Computed values

With r2SCAN+rVV10, we obtain for the reaction GaI* + 2 F* → Ga vacancy + GaF2I(g) at a top Ga atom (originally bonded to 5 F) on fivefold-coordinated site on GaF3(01-12) (surface area of 2.01 nm² per cell) (remark: not checked against measurements; a state may be metastable) a desorption energy of the etch product of 4.47 eV.